Relaxed structures from a DFT study of a Ga vacancy near the interface of Al2O3 on Ga-terminated GaAs(001)

They can include metastable forms and reference structures, such as a clean host or a free molecule. Learned potentials proposed many of the starting structures, and made any amorphous part.

A periodic cell (Al56As48Ga55H2O95, charge -1), relaxed in r2SCAN:
256
Lattice="11.3358 0 0 0 11.3358 0 -0.0466 0.1965 31.2178" pbc="T T T"
O 1.745 4.08 0.248
Ga 8.67 8.69 0.177
Ga 2.576 8.816 0.249
Ga 8.169 2.735 0.279
Ga 5.798 5.492 0.346
Ga 0.135 11.251 0.332
Ga 5.27 0.464 0.507
Ga 2.867 2.901 1.001
As 9.823 4.28 1.396
As 1.269 7.14 1.482
As 7.068 7.257 1.5
As 4.104 10.049 1.72
As 9.902 10.052 1.753
As 1.345 1.327 1.933
As 6.97 1.448 1.888
As 4.375 4.428 1.98
Ga 8.468 5.728 2.942
Ga 11.224 2.955 3.024
Ga 5.613 8.598 3.035
Ga 2.703 5.839 3.068
Ga 11.309 8.523 3.073
Ga 8.452 0.031 3.222
Ga 2.791 11.34 3.326
Ga 5.705 2.947 3.365
As 9.85 1.552 4.532
As 1.333 4.341 4.473
As 9.863 7.112 4.456
As 4.165 7.217 4.483
As 7.01 9.948 4.55
As 7.144 4.42 4.589
As 1.332 9.915 4.609
As 4.205 1.49 4.651
Ga 11.279 5.751 5.942
Ga 11.254 0.075 5.955
Ga 8.466 2.934 6.016
Ga 2.754 2.951 5.984
Ga 5.63 5.832 5.951
Ga 8.422 8.488 5.955
Ga 2.822 8.587 6.035
Ga 5.612 11.355 6.051
As 4.186 4.393 7.346
As 9.823 9.995 7.338
As 1.354 1.479 7.372
As 7.046 1.495 7.391
As 9.869 4.36 7.396
As 1.367 7.145 7.377
As 6.916 7.279 7.422
As 4.277 9.895 7.473
Ga 5.59 2.936 8.756
Ga 11.265 2.906 8.827
Ga 8.37 5.809 8.785
Ga 11.272 8.601 8.76
Ga 2.816 11.363 8.819
Ga 2.854 5.84 8.865
Ga 8.382 11.334 8.855
As 4.336 7.394 10.014
As 6.845 9.831 9.97
As 1.376 4.349 10.141
As 4.214 1.49 10.191
As 9.835 1.468 10.197
As 6.987 4.357 10.207
As 9.819 7.209 10.178
As 1.359 9.982 10.234
Ga 11.286 5.774 11.537
Ga 5.524 5.878 11.538
Ga 8.348 8.696 11.534
Ga 5.719 11.339 11.523
Ga 11.277 0.091 11.65
Ga 2.753 2.917 11.565
Ga 8.388 2.871 11.618
Ga 2.839 8.499 11.61
As 9.881 4.322 12.905
As 4.147 4.368 12.923
As 1.374 1.534 13.038
As 1.324 7.134 13.032
As 6.972 7.267 13
As 4.252 10.032 12.998
As 9.85 9.973 13.028
As 6.976 1.448 13.074
Ga 8.469 5.778 14.216
Ga 2.893 0.154 14.408
Ga 5.482 2.953 14.368
Ga 11.265 2.985 14.423
Ga 2.759 5.697 14.423
Ga 11.296 8.593 14.468
Ga 8.426 11.324 14.476
Ga 5.54 8.614 14.555
As 6.984 4.446 15.555
As 9.864 1.494 15.791
As 9.824 7.051 15.806
As 1.577 9.972 15.758
As 1.346 4.315 15.945
As 4.004 7.181 15.872
As 4.113 1.653 15.969
As 7.075 9.958 16.071
Ga 8.211 2.899 16.874
Ga 0.221 0.195 16.96
Ga 5.62 5.814 17.032
Ga 5.802 0.4 17.203
Ga 0.149 5.98 17.306
Ga 8.203 8.03 17.328
Ga 2.376 2.725 17.585
Ga 2.658 8.557 17.633
O 6.979 1.788 17.881
O 6.667 7.154 17.947
O 0.906 7.674 17.895
H 5.036 4.754 18.047
O 1.282 1.244 18.184
O 8.696 3.698 18.447
O 11.159 10.415 18.42
O 4.311 8.392 18.642
O 4.782 11.223 18.68
Al 11.113 8.706 18.797
O 11.247 5.091 18.92
O 9.432 8.01 18.854
O 2.817 3.888 18.995
O 2.304 9.986 19.216
Al 7.541 2.44 19.488
Al 5.822 7.623 19.527
Al 1.115 11.298 19.543
Al 10.023 3.88 19.666
Al 3.997 9.75 19.773
Al 5.211 0.783 20.091
O 6.388 3.782 20.082
Al 4.386 4.048 20.064
Al 1.382 4.753 20.108
O 4.929 6.067 20.221
O 6.921 0.754 20.313
O 9.128 2.312 20.306
O 0.335 3.172 20.344
O 1.885 6.598 20.276
O 7.347 6.916 20.399
O 6.077 9.305 20.441
Al 8.887 7.694 20.569
O -0.016 8.599 20.582
O 4.354 2.228 20.679
Al 7.231 5.206 20.803
O 10.898 11.289 20.77
O 9.046 4.915 20.858
O 1.857 0.889 21
Al 3.469 6.699 21.031
O 8.742 9.372 21.113
O 3.822 8.452 21.161
Al 7.335 10.504 21.198
O 4.284 11.014 21.178
Al 9.739 1.133 21.35
O 3.091 4.657 21.267
Al 0.58 7.077 21.402
Al 10.412 9.805 21.582
Al 0.901 2.216 21.663
O 0.316 5.295 21.652
Al 3.394 1.183 21.812
O 9.891 7.139 22.047
O 8.568 0.251 22.226
Al 5.02 9.284 22.231
Al 9.996 5.265 22.387
O 6.762 5.214 22.525
O 10.771 1.85 22.619
O 2.163 2.751 22.817
O 6.472 10.335 22.84
O 3.545 6.554 22.909
Al 2.98 4.489 23.025
O 1.054 7.686 23.014
O 6.034 7.878 23.029
O 6.676 2.116 23.261
O 9.025 3.857 23.313
Al 5.391 6.191 23.318
O 10.754 9.695 23.319
O 3.987 0.856 23.456
Al 7.234 3.802 23.507
O 4.63 4.373 23.616
O 3.727 9.411 23.601
Al 7.659 0.351 23.753
Al 10.65 7.622 23.821
Al 2.652 7.922 23.789
Al 9.845 2.459 24.001
O 10.637 5.827 24.025
Al 7.134 8.867 24.081
O 1.491 0.694 24.279
Al 5.337 1.625 24.273
Al 0.378 10.674 24.47
Al 3.08 10.898 24.457
Al 1.542 2.579 24.611
O 2.031 4.449 24.559
O 8.245 10.194 24.568
O 8.771 7.811 24.679
O 8.764 1.396 24.839
O 11.161 3.088 24.961
O 1.76 9.694 25.016
O 5.298 6.289 25.074
O 6.42 0.501 25.209
O 6.818 4.215 25.157
Al 5.007 4.457 25.404
Al 10.871 4.808 25.4
O 4.681 2.649 25.52
O 2.328 7.187 25.469
Al 9.478 9.384 25.506
O 11.018 8.171 25.568
O 6.11 8.96 25.62
O 10.608 10.778 25.825
O 3.984 11.396 25.939
Al 2.247 5.465 26.02
Al 1.333 8.465 26.23
O 9.39 5.131 26.329
Al 5.853 7.337 26.338
Al 7.796 1.148 26.42
O 2.03 2.308 26.374
Al 5.648 10.528 26.376
Al 8.961 7.098 26.502
Al 3.705 1.731 26.608
O 3.759 4.867 26.645
Al 7.604 4.568 26.718
O 0.626 5.237 26.738
O 7.337 6.506 26.816
O 7.923 2.78 27.04
O 8.872 8.91 27.098
O 4.617 7.234 27.587
Al 10.543 11.088 27.555
O 6.692 11.486 27.61
O 9.083 0.688 27.799
Al 0.864 2.299 27.774
O 6.049 4.526 27.799
O 2.086 9.015 27.754
O 4.825 9.839 27.85
O 0.705 0.554 28.019
O 10.675 3.161 27.989
O 9.946 6.916 27.995
Al 10.4 5.174 28.104
O 4.351 1.674 28.224
Al 4.508 5.539 28.266
Al 9.014 2.648 28.431
Al 3.743 8.534 28.392
O 11.009 9.696 28.509
O 8.624 4.513 28.742
Al 9.654 8.547 28.773
Al 4.82 11.307 28.787
Al 1.422 10.348 28.927
O 1.865 2.841 29.117
O 3.018 5.397 29.1
Al 7.69 11.45 29.225
Al 6.947 4.85 29.298
O 3.017 11.293 29.297
Al 3.136 1.721 29.545
O 0.097 5.34 29.586
O 5.674 6.018 29.742
O 8.427 9.837 29.714
Al 1.714 4.578 29.795
O 8.284 1.842 29.878
O 3.512 8.491 30.069
O 6.008 11.444 30.088
H 10.79 0.954 30.406
O 9.786 7.72 30.471
O 1.172 10.134 30.709
O 6.91 4.214 30.93
O 3.946 1.969 31.062
Ga 10.862 6.255 31.153

A periodic cell (Al56As48Ga55H2O95, charge -1), relaxed in r2SCAN:
256
Lattice="11.3358 0 0 0 11.3358 0 -0.0466 0.1965 31.2178" pbc="T T T"
Ga 8.629 8.728 0.19
Ga 8.134 2.765 0.287
O 1.732 4.141 0.251
Ga 2.538 8.859 0.272
Ga 5.761 5.542 0.355
Ga 0.078 11.282 0.351
Ga 5.232 0.508 0.527
Ga 2.846 2.969 1.025
As 9.776 4.327 1.4
As 1.223 7.193 1.505
As 7.013 7.315 1.529
As 4.077 10.083 1.736
As 9.814 10.101 1.785
As 1.316 1.37 1.915
As 6.925 1.5 1.906
As 4.333 4.53 2.016
Ga 8.418 5.781 2.945
Ga 11.192 2.993 2.992
Ga 2.677 5.965 3.14
Ga 11.241 8.572 3.071
Ga 5.566 8.651 3.11
Ga 2.748 0.044 3.324
Ga 8.335 0.056 3.289
Ga 5.672 3.022 3.363
As 1.285 4.404 4.438
As 9.792 1.602 4.492
As 9.793 7.162 4.482
As 4.193 1.545 4.609
As 7.102 4.497 4.616
As 4.076 7.401 4.646
As 1.28 9.931 4.585
As 6.84 10.044 4.703
Ga 11.235 0.145 5.86
Ga 2.692 2.97 5.882
Ga 11.238 5.766 5.918
Ga 5.513 5.852 5.934
Ga 8.398 8.609 5.94
Ga 8.466 2.986 5.988
Ga 5.357 0.141 6.304
Ga 2.703 8.854 6.296
As 1.45 1.392 7.271
As 4.202 4.313 7.32
As 9.901 9.984 7.316
As 7.071 1.548 7.364
As 9.936 4.303 7.387
As 1.324 7.132 7.362
As 7.037 7.136 7.43
Ga 3.274 10.932 7.764
Ga 8.484 0.062 8.696
Ga 0.042 2.802 8.743
Ga 2.806 5.738 8.71
As 5.554 8.667 8.714
Ga 5.603 2.866 8.803
Ga 8.497 5.671 8.831
Ga 0.002 8.593 8.812
As 4.15 1.257 9.94
As 1.581 10.042 10.006
As 1.443 4.268 10.13
As 9.922 1.402 10.182
As 7.059 4.262 10.218
As 4.27 7.131 10.206
As 9.904 7.135 10.181
As 7.114 9.933 10.178
Ga 2.846 2.744 11.434
Ga 0.027 5.697 11.521
Ga 0.102 11.325 11.526
Ga 5.615 11.4 11.496
Ga 8.474 2.792 11.6
Ga 5.692 5.712 11.628
Ga 8.511 8.514 11.625
Ga 2.786 8.608 11.585
As 4.181 4.241 12.876
As 9.944 4.263 12.899
As 7.034 1.377 13.04
As 1.432 1.473 12.996
As 1.402 7.078 12.997
As 9.966 9.936 12.996
As 4.299 9.989 13.003
As 7.029 7.205 13.055
Ga 8.538 5.703 14.231
Ga 5.54 2.882 14.347
Ga 2.933 0.12 14.393
Ga -0.004 2.924 14.392
Ga 2.829 5.625 14.384
Ga 8.492 11.259 14.441
Ga 0.032 8.532 14.452
Ga 5.574 8.572 14.573
As 7.027 4.385 15.548
As 9.911 1.446 15.766
As 9.873 7.009 15.803
As 1.623 9.934 15.753
As 1.391 4.278 15.925
As 4.037 7.124 15.858
As 4.156 1.612 15.959
As 7.126 9.921 16.058
Ga 8.262 2.848 16.866
Ga 0.261 0.158 16.952
Ga 5.66 5.77 17.018
Ga 5.844 0.367 17.197
Ga 0.193 5.946 17.299
Ga 8.237 7.992 17.32
Ga 2.407 2.703 17.58
Ga 2.678 8.541 17.634
O 7.023 1.752 17.874
O 6.694 7.121 17.935
O 0.933 7.652 17.893
H 5.074 4.713 18.031
O 1.312 1.219 18.176
O 8.732 3.667 18.434
O 11.188 10.389 18.417
O 4.332 8.377 18.622
O 4.812 11.206 18.67
Al 11.136 8.681 18.798
O 11.275 5.066 18.913
O 9.454 7.986 18.851
O 2.838 3.872 18.989
O 2.331 9.974 19.214
Al 7.563 2.424 19.483
Al 5.837 7.602 19.514
Al 1.135 11.281 19.544
Al 10.043 3.864 19.668
Al 4.03 9.735 19.764
Al 5.227 0.774 20.083
O 6.407 3.769 20.073
Al 4.398 4.038 20.063
Al 1.397 4.738 20.115
O 4.931 6.049 20.204
O 6.935 0.746 20.309
O 9.141 2.305 20.315
O 0.352 3.158 20.35
O 1.891 6.587 20.28
O 7.354 6.903 20.394
O 6.089 9.293 20.425
Al 8.894 7.684 20.567
O -0.001 8.589 20.582
O 4.367 2.216 20.672
Al 7.244 5.191 20.804
O 10.906 11.281 20.767
O 9.059 4.907 20.851
O 1.868 0.876 21.006
Al 3.479 6.688 21.028
O 3.842 8.438 21.148
O 8.753 9.366 21.101
Al 7.342 10.493 21.197
O 4.3 11.004 21.168
O 3.099 4.644 21.266
Al 9.744 1.121 21.357
Al 0.587 7.065 21.409
Al 10.423 9.795 21.579
Al 0.908 2.2 21.675
O 0.32 5.285 21.655
Al 3.411 1.166 21.804
O 9.893 7.134 22.045
O 8.566 0.245 22.23
Al 5.021 9.276 22.234
Al 9.998 5.26 22.39
O 6.759 5.209 22.522
O 10.772 1.841 22.626
O 2.159 2.754 22.826
O 6.471 10.327 22.835
O 3.542 6.553 22.906
Al 2.976 4.486 23.028
O 1.051 7.681 23.02
O 6.033 7.876 23.036
O 6.666 2.118 23.267
O 9.018 3.856 23.312
Al 5.388 6.189 23.325
O 10.755 9.697 23.317
O 3.988 0.85 23.452
Al 7.227 3.802 23.516
O 4.627 4.377 23.62
O 3.718 9.41 23.593
Al 7.653 0.354 23.757
Al 10.644 7.624 23.828
Al 2.646 7.92 23.795
Al 9.84 2.46 24.003
O 10.628 5.828 24.028
Al 7.126 8.87 24.094
O 1.486 0.701 24.285
Al 5.327 1.626 24.283
Al 0.372 10.68 24.474
Al 3.074 10.9 24.458
Al 1.533 2.589 24.619
O 2.028 4.455 24.563
O 8.24 10.197 24.57
O 8.76 7.816 24.687
O 8.755 1.402 24.842
O 11.149 3.098 24.965
O 1.755 9.698 25.014
O 5.281 6.298 25.079
O 6.412 0.504 25.213
O 6.806 4.228 25.163
Al 4.994 4.463 25.412
Al 10.85 4.816 25.412
O 4.665 2.653 25.525
O 2.318 7.195 25.476
Al 9.47 9.392 25.513
O 11.01 8.182 25.571
O 6.093 8.974 25.629
O 10.601 10.787 25.83
O 3.973 11.405 25.941
Al 2.232 5.472 26.027
Al 1.323 8.477 26.235
O 9.37 5.149 26.338
Al 5.83 7.35 26.344
Al 7.786 1.159 26.426
O 2.013 2.32 26.383
Al 5.635 10.543 26.397
Al 8.937 7.111 26.514
Al 3.686 1.738 26.616
O 3.745 4.875 26.649
Al 7.584 4.582 26.732
O 0.61 5.248 26.742
O 7.313 6.52 26.824
O 7.902 2.794 27.041
O 8.853 8.924 27.101
O 4.591 7.257 27.589
Al 10.527 11.108 27.561
O 6.684 11.5 27.615
O 9.074 0.717 27.803
Al 0.843 2.322 27.785
O 6.024 4.542 27.809
O 2.061 9.039 27.761
O 4.798 9.861 27.87
O 0.685 0.576 28.033
O 10.651 3.184 27.999
O 9.918 6.935 28.008
Al 10.37 5.192 28.118
O 4.318 1.682 28.237
Al 4.482 5.56 28.268
Al 8.991 2.66 28.436
Al 3.713 8.551 28.406
O 10.981 9.717 28.52
O 8.591 4.531 28.745
Al 9.624 8.57 28.785
Al 4.77 11.318 28.821
Al 1.391 10.368 28.95
O 1.84 2.875 29.126
O 2.979 5.441 29.081
Al 7.654 11.474 29.239
Al 6.916 4.873 29.31
O 2.981 11.321 29.336
Al 3.107 1.755 29.567
O 0.064 5.368 29.597
O 5.643 6.046 29.745
O 8.392 9.862 29.718
Al 1.687 4.618 29.796
O 8.246 1.867 29.882
O 3.462 8.527 30.081
O 5.973 11.473 30.104
H 10.725 0.964 30.411
O 9.745 7.751 30.486
O 1.123 10.165 30.73
O 6.872 4.25 30.946
O 3.923 2.029 31.078
Ga 10.83 6.287 31.166

A periodic cell (Al56As48Ga55H2O95, charge -1), relaxed in r2SCAN:
256
Lattice="11.3358 0 0 0 11.3358 0 -0.0466 0.1965 31.2178" pbc="T T T"
Ga 8.703 8.658 0.196
Ga 8.195 2.686 0.304
O 1.782 4.053 0.251
Ga 2.619 8.786 0.264
Ga 0.167 11.22 0.343
Ga 5.843 5.462 0.37
Ga 5.305 0.424 0.523
Ga 2.904 2.881 1.01
As 9.854 4.252 1.392
As 1.356 7.1 1.51
As 7.102 7.232 1.524
As 4.163 9.995 1.751
As 9.943 10.012 1.769
As 1.389 1.293 1.93
As 7.015 1.366 1.924
As 4.423 4.391 1.995
Ga 8.515 5.7 2.947
Ga 11.264 2.928 2.997
Ga 2.824 5.826 3.147
Ga 0.041 8.491 3.059
Ga 5.664 8.551 3.114
Ga 2.836 11.306 3.321
Ga 8.482 11.258 3.291
Ga 5.749 2.902 3.368
As 1.397 4.298 4.444
As 9.924 7.104 4.423
As 9.898 1.503 4.5
As 7.168 4.393 4.568
As 4.343 7.13 4.65
As 1.392 9.886 4.621
As 4.249 1.439 4.665
As 7.097 9.789 4.702
Ga 11.308 0.085 5.927
Ga 8.539 2.928 5.93
Ga 11.308 5.692 5.859
Ga 2.769 2.915 5.963
Ga 2.839 8.502 6.013
Ga 5.713 11.356 6.029
Ga 8.562 8.284 6.181
Ga 5.893 5.754 6.25
As 4.181 4.343 7.337
As 9.784 4.467 7.317
As 9.89 10.03 7.323
As 1.301 1.548 7.366
As 7.04 1.574 7.366
As 1.309 7.165 7.358
As 4.171 10.027 7.46
Ga 8.004 6.303 7.736
Ga 8.446 0.107 8.701
Ga 2.762 5.777 8.717
As 5.666 8.525 8.743
Ga 2.701 0.151 8.842
Ga 5.596 3.002 8.817
Ga 11.165 3.014 8.756
Ga 11.216 8.609 8.81
As 9.604 7.148 9.937
As 7.074 4.552 9.996
As 1.304 4.406 10.139
As 9.781 1.541 10.194
As 4.147 1.569 10.192
As 4.116 7.269 10.225
As 1.295 10.047 10.234
As 6.958 10.09 10.181
Ga 11.124 5.854 11.415
Ga 8.297 3.012 11.508
Ga 5.631 5.79 11.529
Ga 8.411 8.584 11.517
Ga 5.546 0.162 11.608
Ga 11.216 0.157 11.634
Ga 2.685 2.981 11.557
Ga 2.697 8.673 11.697
As 4.101 4.421 12.908
As 9.835 4.363 12.872
As 1.325 1.582 13.035
As 1.219 7.16 12.979
As 6.941 7.29 13.005
As 9.794 10.013 12.998
As 6.95 1.545 13.05
As 4.209 10.079 13.056
Ga 8.441 5.802 14.207
Ga 2.825 0.211 14.426
Ga 5.433 3.005 14.361
Ga 11.215 3.034 14.4
Ga 2.697 5.754 14.389
Ga 8.371 11.369 14.445
Ga 11.241 8.635 14.45
Ga 5.518 8.636 14.571
As 6.95 4.479 15.554
As 9.823 1.525 15.771
As 9.795 7.076 15.801
As 1.526 9.999 15.752
As 1.313 4.347 15.928
As 3.955 7.217 15.862
As 4.08 1.69 15.97
As 7.051 9.991 16.061
Ga 8.175 2.923 16.866
Ga 0.175 0.222 16.954
Ga 5.579 5.846 17.019
Ga 5.77 0.424 17.197
Ga 0.126 6.002 17.301
Ga 8.179 8.05 17.326
Ga 2.347 2.749 17.576
Ga 2.627 8.588 17.644
O 6.95 1.806 17.875
O 6.638 7.179 17.935
O 0.88 7.697 17.892
H 4.996 4.79 18.034
O 1.251 1.264 18.171
O 8.679 3.706 18.441
O 11.135 10.432 18.416
O 4.29 8.404 18.639
O 4.763 11.238 18.675
Al 11.085 8.723 18.798
O 11.23 5.101 18.911
O 9.408 8.026 18.852
O 2.798 3.901 18.991
O 2.287 9.998 19.203
Al 7.527 2.445 19.483
Al 5.804 7.631 19.526
Al 1.095 11.314 19.534
Al 10.01 3.886 19.659
Al 3.982 9.76 19.775
Al 5.197 0.793 20.091
O 6.373 3.791 20.074
Al 4.371 4.055 20.065
Al 1.367 4.764 20.103
O 4.913 6.074 20.217
O 6.909 0.76 20.308
O 9.118 2.313 20.294
O 0.323 3.18 20.335
O 1.873 6.607 20.273
O 7.335 6.917 20.388
O 6.066 9.311 20.44
Al 8.874 7.697 20.572
O 11.303 8.605 20.579
O 4.342 2.238 20.678
Al 7.224 5.207 20.8
O 10.888 11.292 20.766
O 9.037 4.916 20.855
O 1.848 0.901 20.986
Al 3.456 6.703 21.033
O 8.73 9.373 21.119
O 3.813 8.457 21.158
Al 7.326 10.51 21.198
O 4.269 11.022 21.173
Al 9.731 1.141 21.345
O 3.079 4.662 21.267
Al 0.566 7.082 21.401
O 0.306 5.298 21.645
Al 10.4 9.812 21.588
Al 0.894 2.227 21.656
Al 3.38 1.193 21.816
O 9.882 7.137 22.047
O 8.564 0.254 22.221
Al 5.018 9.282 22.231
Al 9.989 5.262 22.387
O 6.763 5.212 22.523
O 10.767 1.857 22.61
O 2.165 2.744 22.811
O 6.469 10.335 22.841
O 3.545 6.555 22.909
Al 2.983 4.485 23.026
O 1.051 7.683 23.014
O 6.037 7.877 23.022
O 6.677 2.11 23.262
O 9.022 3.853 23.31
Al 5.391 6.191 23.316
O 10.757 9.696 23.319
O 3.987 0.853 23.454
Al 7.232 3.797 23.506
O 4.635 4.371 23.61
O 3.728 9.406 23.599
Al 7.665 0.347 23.756
Al 10.647 7.614 23.828
Al 2.648 7.92 23.793
Al 9.848 2.459 24.002
O 10.639 5.818 24.025
Al 7.139 8.861 24.079
O 1.494 0.686 24.279
Al 5.34 1.612 24.276
Al 0.383 10.664 24.475
Al 3.085 10.892 24.458
Al 1.55 2.57 24.615
O 2.044 4.438 24.563
O 8.253 10.185 24.565
O 8.781 7.804 24.681
O 8.774 1.388 24.838
O 11.169 3.084 24.956
O 1.766 9.683 25.019
O 5.308 6.282 25.071
O 6.43 0.495 25.211
O 6.824 4.203 25.161
Al 5.013 4.449 25.399
Al 10.882 4.803 25.405
O 4.683 2.642 25.518
O 2.336 7.177 25.471
Al 9.48 9.375 25.514
O 11.026 8.16 25.572
O 6.121 8.95 25.619
O 10.615 10.765 25.832
O 3.996 11.388 25.935
Al 2.262 5.455 26.028
Al 1.341 8.454 26.238
O 9.402 5.116 26.337
Al 5.869 7.325 26.338
Al 7.815 1.135 26.427
O 2.041 2.295 26.377
Al 5.663 10.519 26.378
Al 8.975 7.083 26.513
Al 3.717 1.719 26.614
O 3.778 4.86 26.649
Al 7.615 4.553 26.722
O 0.641 5.229 26.74
O 7.35 6.489 26.812
O 7.944 2.766 27.047
O 8.886 8.893 27.106
O 4.645 7.218 27.597
Al 10.565 11.07 27.565
O 6.719 11.464 27.609
O 9.106 0.673 27.805
Al 0.885 2.279 27.787
O 6.073 4.505 27.814
O 2.105 8.995 27.759
O 4.837 9.828 27.844
O 0.729 0.533 28.026
O 10.697 3.142 27.998
O 9.957 6.898 28.006
Al 10.415 5.156 28.121
O 4.369 1.651 28.228
Al 4.539 5.523 28.28
Al 9.036 2.626 28.442
Al 3.764 8.518 28.393
O 11.03 9.676 28.514
O 8.649 4.489 28.761
Al 9.674 8.528 28.788
Al 4.832 11.283 28.799
Al 1.444 10.324 28.942
O 1.894 2.822 29.122
O 3.043 5.384 29.103
Al 7.712 11.422 29.233
Al 6.97 4.807 29.319
O 3.034 11.275 29.31
Al 3.163 1.702 29.56
O 0.128 5.324 29.592
O 8.454 9.81 29.727
Al 1.743 4.56 29.8
O 5.705 5.983 29.763
O 8.305 1.812 29.886
O 3.55 8.486 30.071
O 6.03 11.413 30.091
H 10.821 0.918 30.411
O 9.828 7.699 30.486
O 1.203 10.098 30.723
O 6.929 4.161 30.948
O 3.984 1.936 31.074
Ga 10.906 6.233 31.173
